Simulation summary

With r²SCAN, we obtain for Cu segregated at the Σ7 (321)[-111] symmetric tilt grain boundary in fcc Al (substituting for Al 0.5 Å from the boundary plane, one solute atom per 1.19 nm²) (remark: this method missed its lab check) an E_seg relative to a substitutional site in bulk Al (negative if bound) of -0.45 eV.
Calculations on the etch step *ZrF5 + HCl(g) → *ZrF5-Cl + H (on 1 O) (HCl splitting its H-Cl bond) on fluorinated monoclinic ZrO2(-111), with 18.0 F per nm² (1.33 nm² cell) with r2SCAN+rVV10 (remark: a surface atom is also pulled from its site; other bonds change too; the product isn't quite the equation's; the surface is metastable, as it has a lower form) yield a ΔZPE_rxn (separated reactants → product) of 0.16 eV.
Calculations on the aqueous cleavage of the Si-Si bond of Si(OH)-Si under the dimer of a nine-atom cage cut from Si(100) and capped with H (a cluster model of silicon) by F⁻ (3 further explicit waters, etchant at 1 mol/L, associative path) with LC-ωPBE-D3(BJ)/SMD//B3LYP-D4 (remark: this method missed its lab check) yield a product-complex free energy at 25 °C, referenced to the free reactants of -36.6 kJ mol⁻¹.
Calculations on Mo5Ge3C (P6_3/mcm) with r²SCAN yield a unit-cell edge length a of 7.414 Å and a cell length c of 5.303 Å.
With ωB97M-V//ωB97X-D3(BJ), we obtain for the Nb(SH) + SH dissociation channel of the isolated Nb(SH)2 molecule (remark: not checked against measurements) a 0 K bond dissociation energy of 3.69 eV.
Calculations on tmeda adsorbed on Si-terminated CoSi2(111) (tmeda: tetramethylethylenediamine) with RPBE//rev-vdW-DF2 (remark: the same calculation in rev-vdW-DF2 missed its lab check) yield an Ead (negative = bound) of 0.05 eV and a formation energy taking CH4(g), NH3(g) and H2(g) as reference states of 7.21 eV.
With ωB97M-V//ωB97X-D3(BJ), we obtain for the gas-phase dissociative ionization e⁻ + NMe3 → CH2NMe2 + H⁺ + 2 e⁻ (parent molecule: trimethylamine) a thermochemical onset at 0 K of 17.31 eV.
Calculations on a C atom (bonded to 3 H and Al, and to Rh of the surface) of intact adsorbed AlMe2(OiPr) on clean Rh(111) surface (coverage 1.01 per nm²) with PBEsol ΔSCF on r2SCAN+rVV10 geometries (remark: not checked against measurements; partly dissociated, with a bond stretched by over 18%; at best metastable, as a reacted form is lower) yield a C 1s core-level shift (CLS) with respect to carbon bonded to 3 H and one Al in the free dimethylaluminium isopropoxide molecule, after adding the work function of the surface without the adsorbate of -0.76 eV.
With ωB97M-V/SMD//B3LYP-D4, we obtain for aqueous-phase scission of the silicon–germanium bond in Si(GeH3)2(OH)-GeH3 (a molecular model for SiGe) by HF (3 further explicit waters, etchant at 1 mol/L, associative path) (remark: this method missed its lab check) an E_elec(RC) rel. to isolated reactants of -35.0 kJ mol⁻¹, a relative electronic energy of TS1 (Si–F formation and 2 H transfers, separated reactants taken as zero) of 1.4 kJ mol⁻¹, an electronic energy of adduct IM1 with respect to the separated reactants of -4.3 kJ mol⁻¹, a TS2 electronic energy (Si-Ge bond breaks, vs. free reactants) of 14.7 kJ mol⁻¹, a ΔE_elec of INT2 (bond broken, new group on the center) vs. separated reactants of 9.5 kJ mol⁻¹ and an electronic energy of TS3 (2 H transfers) relative to the separated reactants of 23.3 kJ mol⁻¹.
With r2SCAN-D4//ωB97X-D3(BJ), we obtain for the gas-phase dissociative electron attachment e⁻ + tBu-dad → (CH3)3CNCHCHNC(CH2)(CH3)2⁻ (rearranged) + H (parent molecule: 1,4-di-tert-butyl-1,4-diazabutadiene) (remark: not checked against measurements) a thermochemical onset at 0 K of 2.46 eV.
Calculations on Si substituting for Al at the Σ11 (113)[1-10] symmetric tilt grain boundary in L12 Al3Sc (1.81 solute atoms per nm²) with LAK + Landauer transport (remark: the same calculation in r2SCAN missed its lab check on pure metals' clean boundaries; may not be converged) yield a solute-induced increase in specific grain boundary resistance of -0.010 fΩ m², an area-normalized resistance of 1.76 fΩ m², an average reflection probability R of 50.2 % and an areal Landauer conductance of 0.2845 ×10¹⁵ S/m².
With ωB97M-V//ωB97X-D3(BJ), we obtain for the gas-phase dissociation SF3Cl⁺ (in loosely held pieces) → SF2Cl⁺ + F (remark: not checked against measurements) an E_diss at 0 K of 1.48 eV.
Calculations on a single Al self-diffusion hop by the vacancy mechanism in Al3Zr (I4/mmm) (2.95 Å jump with fractional vector 0, -0.5, -0.13, from the 4c Al site to the 4e Al site, D023 structure) with GGA-PBEsol (remark: not checked against measurements) yield a saddle-point energy relative to the initial state of 1.17 eV and a reverse barrier height Eb(reverse) of 1.07 eV.
With r2SCAN ΔSCF on HSE06+D3(BJ) geometries, we obtain for an O atom (bonded to 3 Hf at 2.05 to 2.29 Å; 6.2 Å into the amorphous HfO2 from the interface) in a stack of single-layer MoS2 with an amorphous HfO2 overlayer (remark: atoms' shifts narrowly missed their lab check; one small model of the interface) an O 1s XPS peak shift towards higher binding energy from the average position inside the amorphous HfO2 of -0.30 eV.
With r2SCAN with HSE06 band edges, we obtain for substitutional zirconium on the zinc site in ZnInGaO4 (R3m) (in the growth that favours it most, with chemical potentials relative to the elements of -5.1 eV for Zr and -0.21 eV for Zn) (remark: not checked against measurements) a formation energy in the +2 charge state with the Fermi level at the valence band maximum of -4.70 eV and an energy of defect formation with the Fermi level at the gap centre of -1.67 eV.
With r²SCAN, we obtain for silicon diffusion by exchange with a vacancy in TiAl3 (I4/mmm) (on Al's site, paired with a vacancy of Al) (remark: not checked against measurements) a vacancy–solute binding energy, positive for attraction of 0.10 eV.
With DD-RSH-CAM, we obtain for a molybdenum interstitial in zinc-blende BN (remark: a lower state may be missing; a charge may not be stable; this method missed its lab check) a most positive stable charge state of 4 e.
With RPBE, we obtain for interfacial F in the Mo(110)/SiO2(0001) coincidence interface (crystalline SiO2, α-quartz structure, O-terminated) (one solute atom per 1.19 nm², matched at 17:6 surface cells, rotated by 4.7°, SiO2 strained by -0.9% and -4.3%) (remark: the same calculation in r2SCAN missed its lab check; an idealized interface, with no sites tried inside the SiO2; the partner has distorted; the conductor would break within itself first; the fracture surfaces are metastable; the bare oxygen-rich face may have a lower form) a free-surface minus interface segregation energy per solute atom (Rice-Wang, negative = embrittling), with the solute on the Mo fracture surface of -1.39 eV.
With r2SCAN on HSE06 geometries, we obtain for an arsenic–carbon defect pair (As_Si–C_i) in diamond cubic Si (charge 0, spin 1/2, about Cs symmetry) (remark: sensitive to the k-mesh) a summed spin population Σρ(As) of -0.01 electrons, a summed spin population Σρ(C) of 0.61 electrons and a summed spin population Σρ(Si) of 0.40 electrons.
Calculations on the reaction [C6H4N3]* + Ru(tmm)(CO)3 → [C6H4N3]Ru(tmm)(CO)2* + CO (Ru(tmm)(CO)3 = tricarbonyl(trimethylenemethane)ruthenium) at a full inhibitor layer of benzotriazole (bound by benzotriazole → C6H4N3* + ½ H2; 5.0 per nm²) on clean (100) surface of TiN (1.78 nm² cell) with optB88-vdW//r2SCAN+rVV10 (remark: not checked against measurements; from a constrained structure, not a true saddle; other bonds change too) yield an apparent barrier (transition state vs. separated reactants) of 5.77 eV and an activation energy Ea referenced to the adsorbed state of 6.27 eV.
With r²SCAN, we obtain for a freestanding 1.9-nm-thick (110)-oriented thin film of RuAl (Pm-3m) (9 atomic layers, with 7.9 O atoms/nm² adsorbed in an ordered layer on the top face) (remark: magnetic here, unlike the bulk, perhaps spuriously) a z(O) − z(highest film atom) of 0.87 Å, a smallest O adatom–Al nearest-neighbour separation of 1.80 Å and a smallest O adatom–Ru nearest-neighbour separation of 2.15 Å.
Calculations on the reaction [C2H5O]* + Hf(NMe2)4 → NMe2* + [C2H5O]Hf(NMe2)3 (Hf(NMe2)4 = tetrakis(dimethylamido)hafnium) at a full inhibitor layer of ethanol (bound by EtOH + OH* → C2H5O* + H2O; 4.7 per nm²), less one molecule per cell, on amorphous Ta2O5 surface with an OH density of 4.7 nm⁻² (1.27 nm² cell) with HSE06-D3(BJ)//r2SCAN+rVV10 (remark: not checked against measurements; in the adsorbed product the ligand only bridges to the surface; one patch of a glass that a learned potential made; the slab has a lower form) yield a reaction energy from the separated reactants to the adsorbed products of -1.74 eV.
With scalar-relativistic MP2, we obtain for the isolated neutral F–Na diatomic system (lowest electronic state found, head-on collision, by centre-of-mass energy) (remark: not checked against measurements) a distance of closest approach at 1000 eV of 0.3061 Å and a distance of closest approach at 3000 eV of 0.1751 Å.
With rev-vdW-DF2, we obtain for adsorbed CCHCHCHCC on Si–Ti-terminated C54-TiSi2(131) (lattice constants ordered a < b < c) (remark: this method missed its lab check) a formation energy relative to CH4(g) and H2(g) of 6.49 eV.
Calculations on a Cl atom (bonded to S, and to Ni of the surface; one of 2 alike) of intact adsorbed SOCl2 on bare, unpassivated NiSi(010) (space group No. 62, Pnma setting, b shortest) (coverage 0.89 per nm²) with PBEsol ΔSCF on r2SCAN+rVV10 geometries (remark: not checked against measurements; the thin slab distorts; the surface is metastable, as it has a lower form; at best metastable, as a reacted form is lower) yield a Cl 2p3/2 binding energy shift relative to Cl bonded to S in gas-phase SOCl2 (work function of the adsorbate-free surface added) of -3.50 eV.
With a collision-limit estimate on ωB97M-V//PBE0-D3(BJ) with Lindemann falloff, we obtain for the gas-phase reaction Al(MeCp)I2 → AlI2 + MeCp (remark: not checked against measurements) an upper-limit log10 k (k in s⁻¹) at 300 °C with 100 Pa of N2 as bath gas of -10.0.
With r²SCAN, we obtain for the N_O defect in a-In-Ga-Zn-O with a cation ratio of In:Ga:Zn = 3:1:1 (at an O site originally bonded to Zn at 1.96 Å, Zn at 2.06 Å, In at 2.08 Å, Zn at 2.14 Å) (remark: a learned potential made the glass; not checked against measurements, and a related check on crystals missed; the RPA puts such levels lower in energy; one site in one model; in a larger cell the conduction band may take its electrons) an E_CBM - E(+1/−1) of 0.15 eV.
Calculations on CNH2 adsorbed on the Si-terminated (10-11) surface of hexagonal MoSi2 with rev-vdW-DF2 yield a nearest-neighbour C_ads–Si_surf distance of 1.90 Å, a nearest-neighbour C_ads–Mo_surf distance of 2.10 Å, a d_C–N of the adsorbed species of 1.32 Å and a d_N–H of the adsorbed species of 1.02 Å.
Calculations on the reaction Ni* + 2 F* + 2 Hacac(g) → Ni vacancy + Ni(acac)2(g) + 2 HF(g) at a top Ni atom (originally bonded to 5 F) on NiF2(110) (1.20 nm² cell) with ωB97M-V//r2SCAN+rVV10 (remark: r2SCAN+rVV10 missed its lab check on which materials etch; another spin state is close in energy) yield an overall reaction energy per atom removed of 4.03 eV.
With ωB97M-V/SMD//B3LYP-D4, we obtain for the aqueous oxidation of the Ge-Ge bond of Ge(GeH3)(SiH3)(OH)-GeH3 (a cluster model of SiGe) by peracetic acid (3 further explicit waters, etchant at 1 mol/L, one-step oxidation) (remark: this method missed its lab check; the change with temperature is unreliable; B3LYP-D4 and ωB97M-V disagree, so the saddle may be misplaced; probably too high, as this functional overestimates saddles with a long O-O bond; ωB97M-V's barriers for Ge and SiGe are far above those from measured etch rates) an activation free energy at 80 °C (largest rise from the reactants or any earlier minimum) of 142.3 kJ mol⁻¹ and a lg(k/s⁻¹) per bond from Eyring theory at 80 °C and c(etchant) = 1 mol/L of -8.2.
Calculations on substitutional calcium on the indium site in cubic InAs (F-43m) with r2SCAN+rVV10 yield a Bader charge of the Ca atom in charge state 0 of 1.42 e and a Bader charge of the Ca atom in charge state -1 of 1.41 e.
With r²SCAN, we obtain for L12 Al3Li(111) with one adsorbed C atom per cell (111 Å² surface cell) (remark: not checked against measurements) a fraction of reflected electrons with conserved in-plane wavevector of 0.53 and an interband share of electron reflection of 0.41.